Calculated properties

B6 Co1 O12 Ra2 in #148 / r2SCAN+U shifted to the HSE06 gap / refractive index at long wavelengths: 1.70 / electronic permittivity: 2.90 / refractive index at 589 nm: 1.72 / birefringence at long wavelengths: 0.080 / birefringence at 589 nm: 0.084 / Abbe number: 67